| compound | system | measured | method | remark | result |
|---|---|---|---|---|---|
| tetragonal TiSb₂(101)/trigonal BaZnO₂(10-10) | - | - | r2SCAN+rVV10 with HSE06 band edges | this method failed a lab check: a barrier's change between two metals on one substrate | Φ_Bn 1.40 eV; Φ_Bp 2.58 eV |
| amorphous HfO2 on GaN | - | the interface of GaN with HfO2: valence band offset 0.5 eV (GaN's edge is the higher, ALD film, XPS) | r2SCAN with hybrid band edges | a learned potential made the glass | valence band lineup (GaN measured from HfO₂) 1.025 eV |
| Co₃Zr/a-HfSiO₄ interface | - | - | r2SCAN | a learned potential made the glass; this method failed a lab check: effective work function on HfO₂ | effective work function 4.072 eV |
| N_Ge or N_Si substitutional defect at the PtSi(110)/Si₀.₅Ge₀.₅(111) interface | impurity sheet density 1.25×10¹⁴ cm⁻² | - | HSE06 | another sort of site lies lower; the reference site may not be converged; an idealized interface; the same calculation in r2SCAN failed its lab check | energy of segregation to the interface from within Si₀.₅Ge₀.₅ -2.49 eV; energy of segregation to the interface from within PtSi -3.88 eV; site-energy difference ΔE (PtSi interior − Si₀.₅Ge₀.₅ interior) 1.39 eV |
| cubic CaO(100) with a monoclinic Zn₂V₂O₇(111) overlayer | - | - | r2SCAN+rVV10 | - | work per unit area to separate the interface into two free surfaces 0.96 J m-2; shortest nearest-neighbour distance across the interface 1.95 Å; interface dipole potential 1.73 eV |
| monolayer CdI₂ stacked on monolayer Bi₂Te₂S | - | - | r2SCAN+rVV10 | - | interlayer binding energy 11.06 meV/Å²; interlayer separation 3.786 Å; interface dipole energy -0.065 eV |
| Hf₅Ge₃ on top of AlGaAs₂(110) | - | - | r2SCAN | - | interface energy 0.33 J m-2 |
| Sc3Si5 on Ge(111) | - | - | r2SCAN | - | interface energy 0.30 J m-2 |
| eulytite-type Bi₄Ge₃O₁₂(100) with a tetragonal Sr₄P₂O(001) overlayer | - | - | r2SCAN+rVV10 | - | work per unit area to separate the interface into two free surfaces 1.60 J m-2; shortest nearest-neighbour distance across the interface 2.24 Å; interface dipole potential -2.09 eV |
| Fm-3m ZrO2(110) on R3m BaTiO3(11-20) | - | - | r2SCAN+rVV10 | - | work per unit area to separate the interface into two free surfaces 1.75 J m-2; shortest nearest-neighbour distance across the interface 1.88 Å; interface dipole potential 0.29 eV |
| tetragonal ZnGeAs₂(110) on tetragonal AlInP₂(100) [zincblende (110)] | - | - | HSE06 | not checked against measurements | valence band lineup (ZnGeAs₂ measured from AlInP₂) 0.72 eV; conduction band lineup (ZnGeAs₂ measured from AlInP₂) -0.42 eV |
| X₁-La₂SiO₅(010) on cubic TlBr(110) | - | - | r2SCAN+rVV10 with HSE06 band edges | - | valence band lineup (La₂SiO₅ measured from TlBr) -1.71 eV; conduction band lineup (La₂SiO₅ measured from TlBr) 2.68 eV |
| cubic PbSe(110) with a fcc Co(110) overlayer | - | - | r2SCAN+rVV10 | this method failed a lab check: work of separation | work per unit area to separate the interface into two free surfaces 1.81 J m-2 |
| perovskite YScO₃(110) with a tetragonal InBi(102) overlayer | - | - | r2SCAN+rVV10 | this method failed a lab check: work of separation | work per unit area to separate the interface into two free surfaces 0.65 J m-2 |
| crystalline Al on amorphous HfSiO4 with 2 O/nm² between them | - | - | r2SCAN with HSE06 band edges | a learned potential made the glass; doubtful | Φ_Bp 4.864 eV |
| P4/nmm CuMnAs(001) on F-43m CdS(100) | - | - | r2SCAN+rVV10 | - | shortest nearest-neighbour distance across the interface 2.32 Å; interface dipole potential -1.75 eV |
| orthorhombic Bi₂TeO₆(010) with a cubic ZnS(100) overlayer | - | - | r2SCAN+rVV10 | - | work per unit area to separate the interface into two free surfaces 1.64 J m-2; shortest nearest-neighbour distance across the interface 2.00 Å; interface dipole potential 1.57 eV |
| hexagonal MoS₂(0001) with a trigonal ZrS₂(0001) overlayer | - | - | r2SCAN+rVV10 | - | work per unit area to separate the interface into two free surfaces 0.29 J m-2; shortest nearest-neighbour distance across the interface 3.41 Å; interface dipole potential 0.08 eV |
| TiRe on AlGaAs2(001) | - | - | r2SCAN with HSE06 band edges | this method failed its lab check | Φ_Bn 1.00 eV; Φ_Bp 0.74 eV |
| rhombohedral ScAlCO(01-12) with a zircon-type GdVO₄(110) overlayer | - | - | r2SCAN+rVV10 | - | work per unit area to separate the interface into two free surfaces 1.27 J m-2; shortest nearest-neighbour distance across the interface 1.80 Å; interface dipole potential 0.98 eV |
| pyrochlore La₂Zr₂O₇(110) with a rhombohedral RbErS₂(0001) overlayer | - | - | r2SCAN+rVV10 | - | work per unit area to separate the interface into two free surfaces 0.70 J m-2; shortest nearest-neighbour distance across the interface 2.74 Å; interface dipole potential -2.42 eV |
| Pt3Mn on amorphous Al2O3 | - | - | r2SCAN with HSE06 band edges | a learned potential made the glass; doubtful | Φ_Bp 3.19 eV |
| CrB-type TaB(010)/SiC(110) [F-43m] | - | - | r2SCAN+rVV10 with HSE06 band edges | this method failed a lab check: a barrier's change between two metals on one substrate | Φ_Bn 0.66 eV; Φ_Bp 1.56 eV |
| YAlO₃(001) covered by Al(001) | - | - | r2SCAN+rVV10 | this method failed a lab check: a work of adhesion's change between two substrates | reversible work per unit area to separate the interface into two free surfaces 1.43 J m-2; W_adh (upper limit 2 × metal surface energy) 1.43 J m-2; Young's contact angle 79 degrees |
| amorphous Al0.7Si0.3O1.65 on 4H-SiC | - | - | r2SCAN with hybrid band edges | a learned potential made the glass | valence band lineup (4H-SiC measured from Al₀.₇Si₀.₃O₁.₆₅) 3.182 eV |
| Ti₂In₅ on top of 4H-SiC(0001) | - | - | r2SCAN with HSE06 band edges | this method failed its lab check | Φ_Bn 1.41 eV; Φ_Bp 1.73 eV |
| Fm-3m RaF2(111) on I4122 CdAs2(100) | - | - | r2SCAN+rVV10 with HSE06 band edges | - | valence band lineup (RaF₂ measured from CdAs₂) -3.14 eV; conduction band lineup (RaF₂ measured from CdAs₂) 3.76 eV |
| Rh₂Si on top of BP(001) | - | - | r2SCAN with HSE06 band edges | this method failed a lab check: a barrier's change between two contacts on one III–V crystal; this method failed a lab check: a barrier's change between two nitrides or other such compounds on Si or Ge | Φ_Bn 1.31 eV; Φ_Bp 0.64 eV |
| HgₓCd₁₋ₓS (x = 0.6875)–CdS heterointerface, coherently strained to (001)-oriented Hg₀.₆₈₇₅Mg₀.₃₁₂₅S | - | - | HSE06 with spin–orbit coupling | - | conduction band lineup (CdS measured from Hg₀.₆₈₇₅Cd₀.₃₁₂₅S) 0.815 eV; valence band lineup (Hg₀.₆₈₇₅Cd₀.₃₁₂₅S measured from CdS) 0.490 eV; theoretical bandgap of Hg₀.₆₈₇₅Cd₀.₃₁₂₅S 0.799 eV; theoretical bandgap of CdS 2.103 eV |
| cubic AlP(110) on orthorhombic Sr₂Nb₂O₇(010) | - | - | r2SCAN+rVV10 with HSE06 band edges | - | valence band lineup (AlP measured from Sr₂Nb₂O₇) 3.27 eV; conduction band lineup (AlP measured from Sr₂Nb₂O₇) 1.48 eV |
| monolayer HfSe₂ supported on Pb(100) | - | - | r2SCAN+rVV10 with HSE06 band edges | this method failed a lab check: a barrier's change between two contacts, against spectra | Φ_Bn 0.211 eV; Φ_Bp 0.925 eV |
| trigonal SrMg₂Sb₂(0001) with a tetragonal Pb₂ZrTiO₆(110) [perovskite (100)] overlayer | - | - | r2SCAN+rVV10 | - | work per unit area to separate the interface into two free surfaces 1.29 J m-2; shortest nearest-neighbour distance across the interface 2.05 Å; interface dipole potential -0.92 eV |